Computed values

At the r2SCAN-D4//ωB97X-D3(BJ) level, the gas-phase protolysis WH2Cp2 + HCl → WH2CpCl + CpH (remark: the same calculation in ωB97M-V missed its lab check on activation energies; the saddle lies below the separated products; a far lower saddle may exist) shows a ΔH‡(298 K) relative to separated reactants on the singlet surface of 92.4 kJ/mol.
At the HSE06 ΔSCF on r2SCAN geometries level, an In atom (with a share of the trapped electrons; neighbours O at 2.18, 2.19, 2.21, 2.24 and 2.40 Å; nearest metal In at 2.81 Å; 5.38 Å from the defect) at interstitial H (charge -1; as a hydroxyl; nearest metals Zn at 2.2 Å, Zn at 2.3 Å, Ga at 2.4 Å, In at 2.7 Å and In at 3.0 Å) in amorphous InGaZnO4 (remark: not checked against measurements; a learned potential made the glass; it may ionize in a larger cell; metals trap two of the electrons, and in HSE06 such forms are almost never as stable as charge +1; includes a lasting rearrangement of the glass; without the cell's charged background, about 0.2 eV higher per unit of positive charge) shows an indium 3d core-level binding energy minus its mean value in the film without defects of -0.64 eV.
At the detailed balance with unit sticking on rev-vdW-DF2 level, MoF4 adsorbed on Si-terminated hexagonal MoSi2(10-11) (remark: this method missed its lab check on binding energies; the surface itself rearranges) shows a desorption rate constant at 200 °C, log10(k/s⁻¹) of -8.2, a desorption rate constant at 300 °C, log10(k/s⁻¹) of -3.4 and a desorption rate constant at 400 °C, log10(k/s⁻¹) of 0.0.
At the PBEsol ΔSCF on r2SCAN+rVV10 geometries level, a C atom (bonded to 2 C and F) of intact adsorbed hexafluorobutadiene on OH-terminated m-HfO2(-111) (terminal OH: 2.3 nm⁻², bridging OH: 2.3 nm⁻²) (surface concentration Γ = 0.76 nm⁻²) (remark: not checked against measurements; a bond of the surface opens) shows a core-level C 1s binding-energy shift (relative to C bonded to 2 C and F in gaseous C4F6) of -1.91 eV.
According to r2SCAN, an O atom (bonded to 2 In and 1 Ga; 3.65 Å from the defect) at interstitial H (charge -1; as a hydroxyl; nearest metals Ga at 2.2 Å, Zn at 2.2 Å, Ga at 2.5 Å, Zn at 2.6 Å and In at 3.1 Å) in amorphous In-Ga-Zn-O (In:Ga:Zn = 4:2:3) (remark: such values missed their lab check; a learned potential made the glass; metals trap two of the electrons, and in HSE06 such forms are almost never as stable as charge +1; includes a lasting rearrangement of the glass) has a ¹⁷O QCC (C_Q) of 3.57 MHz and an EFG asymmetry parameter η of 0.55.
According to LC-ωPBE-D3(BJ)/SMD//B3LYP-D4 with no outer waters, the aqueous conversion of [Cu(C2H5O7P2)(OH)(H2O)2]²⁻ (square pyramidal, doublet, ligand bound by 2 phosphoryl O, protonated at alcohol O and phosphoryl O) to [Cu(C2H5O7P2)(OH)(H2O)]²⁻ (seesaw, doublet, ligand bound by 2 phosphoryl O, protonated at alcohol O and phosphoryl O) (balanced by liquid water; ligand, in any protonation state: 1-hydroxyethane-1,1-diphosphonate) (remark: not checked against measurements) has a standard free energy change ΔG° at 25 °C of 1.7 kJ/mol.
At the PBEsol on r2SCAN geometries level, slip by 1/6[11-2] on (111) in InP (space group F-43m) (in the glide set, with 2×10²⁰ free holes per cm³) (remark: not checked against measurements) shows an unstable stacking fault energy γ_usf with relaxation only normal to the slip plane of 1054 mJ/m² and a generalised stacking fault energy at complete slip, with relaxation restricted to the normal direction of 19.0 mJ/m².
At the r2SCAN + dilute-defect thermodynamics level, the V_La defect in LaSi2 (space group I4_1/amd, tetragonal) (remark: this method missed its lab check on diffusion in compounds) shows an E_f^eff (300 °C, stoichiometric) of 0.75 eV, an E_f^eff (300 °C, 0.2 at.% excess La) of 2.26 eV and an E_f^eff (300 °C, 0.2 at.% excess Si) of -0.01 eV.
At the r2SCAN level, O interstitial at the P-core Lomer dislocation in GaP (space group F-43m, cubic) (Burgers vector 1/2⟨110⟩, line along ⟨110⟩, glide plane (001), core structure: 5/7 ring, one defect per 15.4 Å of line) (remark: not checked against measurements; the crystal between the cell's cores is strongly sheared) shows a Fermi level above the bulk VBM at which the defect at the core changes between charge states 0 and -2 of 0.89 eV and a 0/-2 charge-state transition energy in the bulk crystal, away from the dislocation, referenced to the bulk valence band edge of 1.68 eV.
At the RPBE//rev-vdW-DF2 level, the reaction Pt(CH3)2(Cp)* → Pt(CH3)2* + (Cp)* on Si-terminated PtSi(011) (axes b < a < c) (remark: this method puts whole depositions too far uphill; a pose with a barely broken bond is lower) shows a reaction energy with each species adsorbed separately of -1.01 eV.
According to HSE06//r2SCAN+rVV10, a single Mg adatom on Si(111), with one CH3 on each top Si atom (remark: the same calculation in r2SCAN+rVV10 missed its lab check on barriers) has a hopping barrier along the easiest diffusion direction of 0.000 eV.
According to PBEsol, interstitial N at the metastable form of the coincidence interface of C54 TiSi2(001) with N-terminated TiN(111) (one solute in every 1.38 nm², 7:19 surface cells coincident, 4.2° twist, TiN lattice strained by -3.1% and -3.6%, axes ordered from a (shortest) to c (longest)) (remark: the same calculation in r2SCAN missed its lab check; an idealized interface, with no sites tried inside the TiN; the clean interface may be only metastable; the fracture surfaces are metastable; the conductor would break within itself first) has a ΔW_sep per solute atom (Rice-Wang), solute on the TiSi2 fracture surface, negative for embrittlement of -2.76 eV.
According to harmonic transition-state theory on r2SCAN+rVV10//rev-vdW-DF2, the reaction RuO(Cp)* → RuO* + (Cp)* on Ru(0001) (remark: the same calculation in rev-vdW-DF2 missed its lab check on barriers; only an estimate, as no saddle converged) has a log10(k_f/s⁻¹) at 200 °C of 4.0, a log10(k_f/s⁻¹) at 300 °C of 5.5, a log10(k_f/s⁻¹) at 400 °C of 6.6 and a log10 of the reverse rate coefficient in s⁻¹ per surface site at 300 °C, for unit coverages of the reacting species of 3.8.
According to r2SCAN + defect scattering theory, the Al_Ni defect in NiSi2 (space group Fm-3m, cubic) (remark: not checked against measurements; the real crystal may never be dilute in its defects) has a dρ_0/dc (c → 0) of 9.73 μΩ cm per at.%.
At the LC-ωPBE-D3(BJ)/SMD//B3LYP-D4 with no outer waters level, the aqueous conversion of [In(N2H5)(OH)(H2O)4]³⁺ (octahedral, singlet, ligand bound by 1 amine N, protonated at amine N) to [In(N2H4)(H2O)5]³⁺ (octahedral, singlet, ligand bound by 1 amine N) (balanced by liquid water; ligand, in any protonation state: hydrazine) (remark: not checked against measurements) shows a standard free energy change ΔG° at 25 °C of -8.5 kJ/mol.
According to B3LYP-D4/C-PCM with 12 explicit outer waters, aqueous [Hf(HPO4)(OH)2(H2O)3] (pentagonal bipyramidal, singlet, ligand bound by 2 phosphoryl O, protonated at phosphoryl O; ligand, in any protonation state: phosphate) has an avg. d(Hf–O_phosphoryl) of 2.202 Å, a mean bond length ⟨Hf–OH⟩ of 2.052 Å, a mean hafnium–oxygen distance for inner-sphere water ligands of 2.269 Å, a total number of HBs donated to the outer solvating waters of 8 and a number of solute–outer water hydrogen bonds with the solute as acceptor of 6.